DFT results

Crystal; Case; Method; Remark; log10 of the relative uptake rate on Ru(0001) versus SiO₂ at 150 °C; log10 of the relative uptake rate on Ru(0001) versus SiO₂ at 250 °C
clean (0001) surface of ruthenium in comparison with amorphous SiO₂ bearing 4.1 OH per square nanometer; "initial uptake of pentakis(dimethylamido)tantalum after the inhibitor (dimethylamino)trimethylsilane (100 Pa; a full layer wherever it stays), under 10 Pa of precursor"; transition-state theory on rev-vdW-DF2//r2SCAN+rVV10 (no better than guessing on published processes); "this method missed its lab check on sticking probabilities; first steps on ideal surfaces, not a film's selectivity; one patch of a glass that a learned potential made; the slab has a lower form; this approach missed its lab check on selectivity; uptake on Ru(0001) may be too high; uptake on SiO2 may be too high"; 31.0; 24.7